First-principles data

tungsten disilicide, ledge along [1-11] on the (110)-oriented surface, C11b structure, unreconstructed, one layer high, from the vicinal (2 1 -1) surface with terraces 5.9 Å wide, third lowest-energy edge termination in PBEsol at midway chemical potentials, whose least coordinated atom is W with 5 neighbours, with 1 fewer Si atom per period than the crystal and its terraces would have, for the W atom with 8 neighbours within 3.13 Å; GGA-PBEsol; outward displacement from the bulk site (normal to the vicinal surface) -0.07 Å; mean change in its bond lengths from the bulk -0.9 %; centre of its occupied d states (relative to the Fermi level) -2.42 eV
MoSi2, step along [1-10] on the (110) surface, C11b structure, unreconstructed, one layer high, from the vicinal (2 2 -1) surface with terraces 15.6 Å wide, lowest-energy edge termination in PBEsol at midway chemical potentials, whose least coordinated atom is Si with 5 neighbours, with 1 more Si atom per period than the crystal and its terraces would have, for the Si atom with 9 neighbours within 3.13 Å; GGA-PBEsol; outward displacement from the bulk site (normal to the vicinal surface) 0.19 Å; mean change in its bond lengths from the bulk 1.3 %
iridium (space group Fm-3m), kink in a close-packed, triangular-microfaceted step of type B bounding the (111) terrace, non-reconstructed (13 15 7) vicinal model, 9.5 Å between kinks, 7.8 Å terraces, Ir site with CN = 10 for r_cut = 3.25 Å; GGA-PBEsol; outward displacement from the bulk site (normal to the vicinal surface) 0.03 Å; mean change in its bond lengths from the bulk 0.1 %; centre of its occupied d states (relative to the Fermi level) -3.30 eV
cobalt disilicide, close-packed A-step edge (square microfacet) on the (111) face, fluorite structure, unreconstructed, terrace ending in a whole Si-Co-Si layer, one layer high, from the vicinal (113) surface with terraces 5.4 Å wide, second lowest-energy edge termination in PBEsol at midway chemical potentials, whose least coordinated atom is Si with 5 neighbours, stoichiometric, for the Si atom with 5 neighbours within 2.76 Å; GGA-PBEsol; outward displacement from the bulk site (normal to the vicinal surface) -0.11 Å; mean change in its bond lengths from the bulk -2.4 %
TaN (space group P-6m2), (11-22) surface, WC-type structure, 15.4 Å slab, relaxed in the 1×1 cell, cut between atomic planes 1.03 Å apart, with Ta and N outermost on both sides, for the Ta atom 0.02 Å below the outermost atom; r²SCAN; outward displacement from the bulk site -0.05 Å; lateral displacement from the bulk site 0.07 Å; Bader charge 1.42 e; shortest Ta-N distance 1.974 Å
rhodium (space group Fm-3m), ledge along [010] on the (100)-oriented surface, average over 8-fold coordinated Rh atoms (neighbors within 3.20 Å) on the stepped (501) surface with 9.4 Å wide terraces and unreconstructed single-layer steps; GGA-PBEsol; outward displacement from the bulk site (normal to the vicinal surface) -0.09 Å; mean change in its bond lengths from the bulk -1.2 %; centre of its occupied d states (relative to the Fermi level) -2.42 eV
ruthenium (space group P6_3/mmc), open ledge with line direction [1-100] on the (0001)-oriented surface, mean for Ru atoms coordinated by 6 atoms within 3.15 Å, non-reconstructed (1 1 -2 14) vicinal with terraces of width 9.4 Å, averaged over the alternating pair of single-height steps; GGA-PBEsol; outward displacement from the bulk site (normal to the vicinal surface) -0.16 Å; mean change in its bond lengths from the bulk -3.2 %; centre of its occupied d states (relative to the Fermi level) -2.46 eV
Cu (space group Fm-3m), kink in the A step (close-packed, with a square microfacet) on the (111) surface, unreconstructed, from the vicinal (9 7 13) surface with kinks 6.3 Å apart and terraces 8.5 Å wide, for the Cu atom with 8 neighbours within 3.03 Å; GGA-PBEsol; outward displacement from the bulk site (normal to the vicinal surface) -0.09 Å; mean change in its bond lengths from the bulk -1.2 %; centre of its occupied d states (relative to the Fermi level) -2.51 eV
molybdenum (space group Im-3m), ledge along [001] on the (110)-oriented surface, Mo atom coordinated by 11 atoms within 3.25 Å, non-reconstructed (210) vicinal with single-height steps separating terraces of width 6.6 Å; GGA-PBEsol; outward displacement from the bulk site (normal to the vicinal surface) -0.04 Å; mean change in its bond lengths from the bulk -0.3 %; centre of its occupied d states (relative to the Fermi level) -2.24 eV
Nb (space group Im-3m), (110) surface, 16.4 Å slab, relaxed in the 1×1 cell, cut between atomic planes 2.34 Å apart, for the Nb atom 2.24 Å below the outermost atom; r²SCAN; outward displacement from the bulk site -0.01 Å; lateral displacement from the bulk site 0.00 Å; Bader charge 0.11 e; shortest Nb-Nb distance 2.782 Å
titanium nitride (space group Fm-3m), close-packed A-type step (square microfacet) on the N-terminated (111) surface, single-height step on vicinal (112) with 6.9 Å wide terraces, no reconstruction, PBEsol lowest-energy edge at midpoint chemical potentials, minimum coordination number 3 at N, N-deficient by 0.33 atoms per repeat unit with respect to the bulk and terraces, at the Ti site with coordination number 5 within 2.53 Å; GGA-PBEsol; outward displacement from the bulk site (normal to the vicinal surface) -0.11 Å; mean change in its bond lengths from the bulk -4.2 %; centre of its occupied d states (relative to the Fermi level) -3.64 eV
Pt (space group Fm-3m), kink in the A step (close-packed, with a square microfacet) on the (111) surface, unreconstructed, from the vicinal (15 13 23) surface with kinks 12.5 Å apart and terraces 9.1 Å wide, for the Pt atom with 11 neighbours within 3.32 Å; GGA-PBEsol; outward displacement from the bulk site (normal to the vicinal surface) 0.12 Å; mean change in its bond lengths from the bulk 0.4 %; centre of its occupied d states (relative to the Fermi level) -3.08 eV
alumina (space group R-3c), (10-11) surface, corundum structure, 15.7 Å thick slab, O-terminated on both sides, relaxed (1×1) surface cell, cleaved between atomic planes 0.44 Å apart, Al atom 1.14 Å below the topmost atom; r²SCAN; outward displacement from the bulk site 0.15 Å; lateral displacement from the bulk site 0.44 Å; Bader charge 2.48 e; shortest Al-O distance 1.728 Å
nickel disilicide, close-packed B-type step (triangular microfacet) on the (111) surface, fluorite structure, unreconstructed, terrace ending in a whole Si-Ni-Si layer, one layer high, from the vicinal (553) surface with terraces 14.3 Å wide, lowest-energy edge termination in PBEsol at midway chemical potentials, whose least coordinated atom is Ni with 6 neighbours, stoichiometric, mean over the Si atoms with 6 neighbours within 2.80 Å; GGA-PBEsol; outward displacement from the bulk site (normal to the vicinal surface) -0.13 Å; mean change in its bond lengths from the bulk -1.8 %
nickel monoaluminide (space group Pm-3m), step running parallel to [011] on Al-terminated (100) terraces, unreconstructed, one layer high, from the vicinal (6 -1 1) surface with terraces 12.2 Å wide, second lowest-energy edge termination in PBEsol at midway chemical potentials, whose least coordinated atom is Al with 6 neighbours, stoichiometric, mean over the Ni atoms with 13 neighbours within 2.98 Å; GGA-PBEsol; outward displacement from the bulk site (normal to the vicinal surface) 0.05 Å; mean change in its bond lengths from the bulk 0.1 %; centre of its occupied d states (relative to the Fermi level) -2.41 eV
TiSi2 (space group Fddd), (011) surface, C54 structure, axes b < a < c, 16.7 Å slab, relaxed in the 1×1 cell, cut between atomic planes 2.08 Å apart, with Ti and Si outermost on both sides, for the outermost Si atom; r²SCAN (remark: r2SCAN probably overstates the clean faces' magnetism); outward displacement from the bulk site -0.06 Å; lateral displacement from the bulk site 0.16 Å; Bader charge -0.76 e; shortest Si-Ti distance 2.506 Å